Simulation summary

1. gaseous GaBr3(thf), thf: tetrahydrofuran: PBE0-D3(BJ) shortest Ga-Br distance, centre to ligand 2.286 angstrom, maximum Ga-Br distance between the central atom and its ligands 2.304 angstrom, Ga-L bond length (L bound through O) 2.016 angstrom, q(Ga) of the central atom, IAO 0.62 e, Q_Bader of the central Ga 1.53 e